* 3R-Nb₂CS₂, +0.8% uniaxial strain along [11-20]: vdW-DF2 average DOS within approximately ±0.2 eV of the Fermi level 0.343 states/eV per atom
* Y₂C₃N₆ in No. 12, -1% uniaxial strain along [010]: DFT-r2SCAN volume per atom 12.7 Å³ per atom
* HfRuCl₆ in No. 162: DFT (LDA) formation energy per atom -1.51 eV/atom
* Ir5Pd in P4/mmm: PET-OMat-S (machine-learned potential) volume per atom 14.6 Å³ per atom
* SnHf₂SSe₅ in No. 8: MS-PBEl (remark: doubtful) conduction-band effective mass 0.62 m_0
* La₂PdZnP₂O₂ in No. 115: MACE-MPA-0 (machine-learned potential) (remark: without LO-TO splitting) highest phonon wavenumber at q = 0 (without LO–TO splitting) 425 cm^-1
* Rb₂PbTe₂ in No. 72: DFT-HSE06 cell parameter a 8.481 Å, b 14.71 Å, c-axis length 7.663 Å, ρ 4.401 g cm⁻³, mean nearest-neighbour distance 3.356 Å
* Zr₈Cu₂GaPd in No. 89: DFT-r2SCAN cell parameter a 6.779 Å, c-axis length 5.133 Å, ρ 7.272 g cm⁻³, mean nearest-neighbour distance 2.757 Å
* C₃I₃P₃ in No. 167, at 3 GPa: HSE06+D3 volume per atom 23.6 Å³ per atom
* C₄H₁₂Br₄FeP in No. 216: rVV10 magnetic moment per atom 0.23 μB per atom
* TiW₂Al₅ in No. 123: MACE-MPA-0 (machine-learned potential) formation energy per atom -0.21 eV/atom
* WIn₂OF₅ in No. 107, at 6 GPa: DFT-r2SCAN volume per atom 15.1 Å³ per atom